Calculated properties

At the DFT (PBEsol) level, CrCo7 in P4/mmm (+3% biaxial strain in the (001) plane) (remark: doubtful) shows an a of 5.047 Å, a c-axis length of 3.327 Å, a mass per unit volume of 9.102 g cm⁻³, an avg. NN distance rNN of 2.438 Å, a distance from cobalt to the closest atom in its first coordination shell of 2.437 Å and a d_max from Co to its first coordination shell of 2.528 Å.
According to DFT (PBEsol), Zn4Ag4Au in I4/mmm has a lowest zone-centre optic mode frequency (negative when imaginary) of 48.51 cm^-1.